Crystal	System	Functional	Remark	Result
Rh(PF3)2 adsorbate on RhSi(011) in the MnP structure type (axis setting b < a < c), Si-terminated and precovered with 12.6 Si atoms per nm²	simulation cell of 1.58 nm² in the surface plane	RPBE//rev-vdW-DF2	the same calculation in rev-vdW-DF2 missed its lab check on clean surfaces; the search may have missed a lower arrangement of the layer	formation energy (reference phases: Rh(s), HF(g), PH3(g), H2(g)) -3.95 eV; adsorption energy difference from the bare surface (positive if weaker) -0.04 eV
interstitial Si near the interface of Si4O5N2 on Si(001)	4.4 Å into the amorphous Si4O5N2 from interface 1, bonded to 1 N + 1 O at charge +2, bonded to 1 H + 1 N + 1 O + 1 Si at charge 0, Fermi level at the VBM of Si, against Si	DFT-HSE06	one site in one model; not checked against measurements	formation energy, charge state +2 3.49 eV; formation energy, charge state +1 3.04 eV